Simulation summary

Calculations on the (100) surface of CuC4N2H4Cl2 (C2/m) (ending in 2 H over Cl, from the bulk band edges) with r²SCAN+rVV10 yield an ionisation energy of 6.12 eV.